Calculated properties

Ca$_3$In$_3$Sn$_2$ (010) surface (No. 63), 11.6 Å thick film by hybrid DFT (HSE06) → theoretical band gap 0.00 eV
TaMo2CN2 (P-6m2) by r2SCAN+SOC (remark: doubtful: it includes the strain energy of another functional's geometry) → formation energy -0.70 eV per atom
In$_7$AlP$_6$As$_2$ (No. 160), neutral vacant phosphorus site (site 6 of 6), pure-element reservoirs, 48-atom supercell by DFT (r2SCAN) (remark: doubtful) → formation energy 2.77 eV
NbRh$_2$Al (110) surface (No. 123), 6.1 Å thick film by DFT (r2SCAN) → mean distance to the nearest neighbour 2.582 Å, distance between the film's outermost nuclei 4.341 Å, shortest distance between two atoms 2.517 Å
NbMoO$_4$ (No. 119), neutral vacant oxygen site (next to 1 Mo and 2 Nb), periodic cell with 30 atoms by PBEsol+DMFT → largest lasting moment of a d shell in the paramagnet 0.190 μB, largest instantaneous moment of a d shell 1.730 μB
AgCuO2 (P63/mmc), neutral O vacancy, 32-atom cell by r2SCAN+rVV10 → density of states within about 0.4 eV of the Fermi level 0.224 states/eV per atom, spin polarisation near the Fermi level -24.08 %, net spin moment of the cell 13.97 μB, largest spin moment on one atom 0.981 μB
Ca$_3$Zn (No. 62) by DFT (PBEsol) → elastic Debye temperature 214.2 K
Ba$_3$Sc$_4$O$_9$ (No. 166), titanium-for-scandium substitution (site 2 of 2), 1 of 12 replaced by r2SCAN+rVV10 → net spin moment of the cell 1 μB, largest spin moment on one atom 0.612 μB
BaMgAg$_2$V$_2$O$_8$ (No. 147) by r2SCAN+D3(BJ) → theoretical widest gap near the Fermi level 3.248 eV, theoretical gap between filled and empty levels 3.248 eV
Nb3In (Pm-3n), W substituting for Nb, 1 in 24 by optB86b-vdW → density of states within about 0.4 eV of the Fermi level 1.303 states/eV per atom
Li7TaO6 (R3), Co substituting for Li (site 1 of 3), 1 in 14 by hybrid DFT (HSE06) → theoretical gap between filled and empty levels 2.542 eV, net spin moment of the cell 2 μB, largest spin moment on one atom 1.948 μB
SrHfO3 (R-3c), neutral Hf vacancy, 30-atom cell, from the pure elements by hybrid DFT (HSE06) (remark: doubtful: it includes the strain energy of another functional's geometry) → formation energy 19.20 eV